r2SCAN+U gives AcInPuO₆ (space group #163) a total magnetic moment per atom of 0.2 μ_B/atom.